With r²SCAN, we obtain for neutral Tl_Ag in Tl3AgTe2 (P2_1/c) (24-atom supercell, elemental reference states) an E_form of 0.25 eV.

Calculations on a neutral Se vacancy (site 1 of 5) in Sb2SnSe5 (P1) (32-atom cell, from the pure elements) with rVV10 yield an E_form of 1.06 eV.

With MACE-MPA-0 (machine-learned potential), we obtain for neutral V_Ni (11-fold site) in Ni5Ta2 (C2/c) (Ni-rich environment, 28 atoms per supercell) an E_form of 1.79 eV.

Calculations on neutral V_Ge in IrTiGe (Pnma) (24-atom supercell, elemental reference states) with HSE06 (remark: doubtful: it includes the strain energy of another functional's geometry) yield an E_form of 2.22 eV.

With PBEsol, we obtain for neutral V_Ca in Fe2CaSiP (I4mm) (25-atom supercell, elemental reference states) an E_form of 3.71 eV.

With PBEsol, we obtain for neutral V_In in cubic InP (F-43m) (In-rich environment, 32 atoms per supercell) an E_form of 4.36 eV.

Calculations on neutral O_i in Pt3SnSSe7 (P3m1) (48-atom supercell, elemental reference states) with r2SCAN+D3(BJ) yield an E_form of -0.40 eV.

With PBEsol, we obtain for neutral C_i in Al7AgCa2 (P4mm) (40-atom supercell, elemental reference states) an E_form of 2.19 eV.

Calculations on neutral V_Hg in GaHg2AgSe4 (I-42m) (32-atom supercell, elemental reference states) with r²SCAN (remark: doubtful) yield an E_form of 1.88 eV.

With LDA, we obtain for neutral Mo_Se (site 3 of 6) in MoWTaSe6 (Cm) (27-atom supercell, elemental reference states) (remark: doubtful: it includes the strain energy of another functional's geometry) an E_form of 4.36 eV.

Calculations on a neutral Sr-on-Ba antisite in Ba3SrAu4 (Im-3m) (32-atom cell, from the pure elements) with MACE-MPA-0 (machine-learned potential) yield an E_form of -0.08 eV.

With SevenNet-l3i5+D3(BJ) (machine-learned potential), we obtain for neutral S_i in ZrHf4S9Se (P3m1) (45-atom supercell, elemental reference states) an E_form of 1.20 eV.